DFT (PBEsol) predicts that In3Al3Sb2As4 (space group P3m1) (-3% biaxial strain in the (11-20) plane, other dimensions held) has an energy difference ΔE with respect to the unstrained lattice of 22.56 meV per atom and an avg. in-plane stress (+ = tension) of -4.647 GPa. r²SCAN+D3(BJ) gives bismuth selenobromide (space group P63mc) (+2.25% biaxial strain in the (0001) plane, other dimensions held) an energy difference ΔE with respect to the unstrained lattice of 7.356 meV per atom and an avg. in-plane stress (+ = tension) of 1.581 GPa. DFT-LDA predicts that AgLi2LaP2 (space group P-3m1) (+3% uniaxial strain along [0001]) has an energy difference ΔE with respect to the unstrained lattice of 5.838 meV per atom and a σ_uniaxial (tensile > 0) of 3.743 GPa. MACE-MPA-0 (machine-learned potential) predicts that Li2CdSnBr6 (space group R3) (-1.5% biaxial strain in the (10-10) plane) has an energy difference ΔE with respect to the unstrained lattice of 1.495 meV per atom and an avg. in-plane stress (+ = tension) of -0.561 GPa. SevenNet-0 (machine-learned potential) gives Ti2Pt2GeSi (space group R3m) (-2.25% uniaxial strain along [0001], other dimensions held) an energy difference ΔE with respect to the unstrained lattice of 5.161 meV per atom and a σ_uniaxial (tensile > 0) of -4.294 GPa. LAK gives gamma-silicon nitride (+4.5% uniaxial strain along [111]) an energy difference ΔE with respect to the unstrained lattice of 38.48 meV per atom and a σ_uniaxial (tensile > 0) of 32.28 GPa. PET-OMat-S (machine-learned potential) gives Be2SnSiAs4 (space group I-4) (-0.8% biaxial strain in the (110) plane) an energy difference ΔE with respect to the unstrained lattice of 1.251 meV per atom and an avg. in-plane stress (+ = tension) of -1.217 GPa. DFT (PBEsol) predicts that Al2B3N5 (space group Imm2) (+2% biaxial strain in the (001) plane, other dimensions held) has an energy difference ΔE with respect to the unstrained lattice of 11.51 meV per atom and an avg. in-plane stress (+ = tension) of 12.06 GPa. MACE-MPA-0+D3(BJ) (machine-learned potential) predicts that Ga3P2As (space group P3m1) (+3% biaxial strain in the (0001) plane) has an energy difference ΔE with respect to the unstrained lattice of 19.31 meV per atom and an avg. in-plane stress (+ = tension) of 4.690 GPa. PET-OMat-S+D3(BJ) (machine-learned potential) predicts that tetragonal barium peroxide (space group I4/mmm) (+2.4% shear strain between [001] and [110]) has an energy difference ΔE with respect to the unstrained lattice of 0.827 meV per atom and a shearing stress (τ) of 0.642 GPa. DFT (PBEsol) gives NaYSeTe (space group I212121) (+0.8% biaxial strain in the (001) plane) an energy difference ΔE with respect to the unstrained lattice of 0.931 meV per atom and an avg. in-plane stress (+ = tension) of 0.597 GPa. revTPSS predicts that ZrRuTe (space group F-43m) (+1.6% uniaxial strain along [111]) has an energy difference ΔE with respect to the unstrained lattice of 2.632 meV per atom and a σ_uniaxial (tensile > 0) of 2.590 GPa. DFT (PBEsol) predicts that Rb2SCl6 (space group Fm-3m) (+1% uniaxial strain along [111], other dimensions held) has an energy difference ΔE with respect to the unstrained lattice of 0.107 meV per atom and a σ_uniaxial (tensile > 0) of 0.261 GPa. DFT (PBEsol) gives Ga2AlP2As (space group Imm2) (+3% biaxial strain in the (010) plane) an energy difference ΔE with respect to the unstrained lattice of 18.97 meV per atom and an avg. in-plane stress (+ = tension) of 4.753 GPa. PET-MAD-S 1.6 (machine-learned potential) gives zinc silicon arsenide (space group R3m) (+1% biaxial strain in the (11-20) plane) an energy difference ΔE with respect to the unstrained lattice of 1.788 meV per atom and an avg. in-plane stress (+ = tension) of 1.291 GPa. DFT (r2SCAN) gives BaCa4Cd (space group P4/mmm) (-3% biaxial strain in the (001) plane) (remark: doubtful) an energy difference ΔE with respect to the unstrained lattice of 5.253 meV per atom.